* Li₆NBr₃ in C2/m: PBE+D3(BJ) (remark: doubtful: it includes the strain energy of another functional's geometry) energy relative to the I4/m structure 16.44 meV/atom
* VO₂ in Pnma: PBE+D2 (remark: doubtful: it includes the strain energy of another functional's geometry) energy relative to the I4/m structure -9.76 meV/atom
* NiO₂ in R3̄m, initial space group R3̄m: r²SCAN+rVV10 (remark: doubtful: it includes the strain energy of another functional's geometry) energy relative to the I4/m structure -27.44 meV/atom
* NbCl₅ in Immm: PBE+D3(BJ) energy relative to the I4/m structure 339.9 meV/atom
* SnS₂ in Imma: PBE+D3(BJ) energy relative to the I4/m structure 66.14 meV/atom
* cubic PbTiO₃ in Pm3̄m, optimized from Pm-3m input geometry: SCAN (remark: doubtful: it includes the strain energy of another functional's geometry) energy relative to the I4/m structure 15.91 meV/atom
* cubic perovskite PbZrO₃: MACE-MPA-0 (machine-learned potential) energy relative to the I4/m structure 28.68 meV/atom
* Sr₂CdWO₆ in Pmmn: DFT-r2SCAN energy relative to the I4/m structure 51.50 meV/atom